## SrIn2O4 (Ama2), +0.75% biaxial strain in the (001) plane
DFT (r2SCAN) results
CBM effective mass: 0.33 m0

## orthorhombic SrMgLa2O5 (Immm)
PBEsol+D3 results
remark: doubtful
CBM effective mass: 1.04 m0